otherwise H-passivated Si(111) surface, reaction Br* + H* → HBr(g) (recombinative desorption) at two neighbouring top atoms (Si-Br and Si-H), simulation box cross-sectional area: 1.15 nm2 by HSE06-D3(BJ)//r²SCAN+rVV10 (remark: r2SCAN+rVV10 missed its lab check on barriers; the products lie above the transition state; the saddle covers only part of the step) => overall barrier height including desorption, max(E_j − E_i) over all states i and later states j 3.31 eV
fivefold site of ScF3(100), ligand transfer F* + AlCl(CH3)2 → CH3* + AlFCl(CH3), which hands CH3 to a top Sc atom (originally bonded to 5 F; already with 2 CH3 in place of as many F), periodic surface cell, 1.62 nm² in area by r²SCAN+rVV10 (remark: this method missed its lab check on barriers; a lower path may exist; other bonds change too; the product has a lower form) => highest overall barrier between any state and a later state, with the desorption step counted 3.86 eV
amorphous form of HfOF2, ligand transfer F* + BCl3 → Cl* + BFCl2, which hands Cl to a top Hf atom (originally bonded to 6 F), periodic surface cell, 1.39 nm² in area by ωB97M-V//r²SCAN+rVV10 (remark: r2SCAN+rVV10 missed its lab check on barriers; a lower path may exist; a more strongly bound state lies off this path; one site of one small amorphous model; the barrier may be largely the molecule's release from another site) => highest overall barrier between any state and a later state, with the desorption step counted 0.55 eV
hydroxylated anatase TiO2(001), with 4.7 terminal OH per nm², reaction O-H* + Ti(OiPr)4 → O-Ti(OiPr)3* + iPrOH (first ligand exchange), 1.28 nm² cell by HSE06-D3(BJ)//r²SCAN+rVV10 (remark: r2SCAN+rVV10 missed its lab check on barriers; a barrierless path may exist; a lower path may exist; the path ends above the lowest product, and the step's own rise may be far lower) => energetic span δE, max(E_j − E_i) with state j after state i, desorption included 0.89 eV
inward diffusion of B at the Si-terminated ZrSi2(021) surface, axes c < a < b, 1.6 B atoms/nm², from its most stable site on the surface to that up to 2.58 Å deep by BEEF-vdW on rescaled rev-vdW-DF2 geometries (remark: not checked against measurements; the saddle leads to a state with a displaced host atom) => overall ΔE‡ (no ZPE correction) 1.27 eV
amorphous SiO2 (4.1 F nm⁻²), ligand transfer F* + Ga(NMe2)3 → NMe2* + GaF(NMe2)2, which hands NMe2 to a top Si atom (originally bonded to 3 O and 1 F), periodic surface cell, 1.45 nm² in area by RPBE//r²SCAN+rVV10 (remark: r2SCAN+rVV10 missed its lab check on barriers; a lower path may exist; one patch of a glass that a learned potential made; other bonds change too; the saddle may be that of another motion; the surface is metastable, as it has a lower form) => highest overall barrier between any state and a later state, with the desorption step counted 1.27 eV
fluorinated monoclinic ZrO2(-111), with 18.0 F per nm², ligand transfer F* + SOCl2 → Cl* + SOFCl, which hands Cl to a top Zr atom (originally bonded to 5 F and 3 O), 1.33 nm² cell by rev-vdW-DF2//r²SCAN+rVV10 (remark: r2SCAN+rVV10 missed its lab check on barriers; a lower path may exist; other bonds change too; the barrier may be largely the molecule's release from another site; the ligand ends on another atom; the products lie above the transition state; the saddle covers only part of the step; the saddle may be that of another motion; the starting site has a lower form; the surface is metastable, as it has a lower form) => highest overall barrier between any state and a later state, with the desorption step counted 0.95 eV
hydroxylated m-HfO2(-111), OH_t = 2.3 nm⁻² and OH_br = 2.3 nm⁻² (t = terminal, br = bridging), reaction O-H* + Cu(acac)2 → O-Cu(acac)* + Hacac (first ligand exchange), slab model with a 1.31 nm² lateral cell by rev-vdW-DF2//r²SCAN+rVV10 (remark: r2SCAN+rVV10 missed its lab check on barriers; a higher saddle may lie on the way; a lower path may exist) => energetic span δE, max(E_j − E_i) with state j after state i, desorption included 1.68 eV
boron outdiffusion at the ruthenium (10-11) surface, B_sub → B_ads at 1.5 atoms nm⁻², minimum-energy sites, subsurface site taken within the first 2.15 Å by BEEF-vdW on rescaled rev-vdW-DF2 geometries (remark: not checked against measurements; a host atom moved far off its site) => overall ΔE‡ (no ZPE correction) 0.49 eV
inward diffusion of O at the N-terminated ε-TaN(10-11) surface, the most weakly bound atom of an adsorbed layer of 4.8 O atoms/nm² (4 per cell), with the others left on the surface, from its most stable site up to 2.15 Å deep to that 2.15 to 4.3 Å deep by rev-vdW-DF2 (remark: not checked against measurements; metastable, as a structure with another adatom moved lies lower; the saddle leads to a state with a displaced host atom) => overall ΔE‡ (no ZPE correction) 2.77 eV, ZPE(TS) − ZPE(IS) -0.04 eV, pre-exponential factor at 300 °C 9.5e+12 s⁻¹
inward migration of atomic nitrogen at the (100) surface of rhodium, 5.2 N/nm² (3/cell), weakest-bound adatom, surface → subsurface (≤ 2.15 Å deep), most stable site of each, rest on the surface by r²SCAN+rVV10 on rescaled rev-vdW-DF2 geometries (remark: not checked against measurements) => overall ΔE‡ (no ZPE correction) 1.49 eV
O ingress at the Sc-terminated (010) face of ScSi, axes c < a < b, 1.7 O atoms/nm², from its most stable site up to 2.15 Å deep to that 2.15 to 4.3 Å deep by rev-vdW-DF2 (remark: not checked against measurements; run without spin, though it may be magnetic) => overall ΔE‡ (no ZPE correction) 0.37 eV, ZPE(TS) − ZPE(IS) -0.03 eV, pre-exponential factor at 300 °C 8e+12 s⁻¹